Simulation summary

Within ωB97X-D3(BJ), gaseous GaMe3(NH3)⁺ (doublet, cation of: amminetrimethylgallium) is found to have a maximum C–Ga–N valence angle of 105 degrees.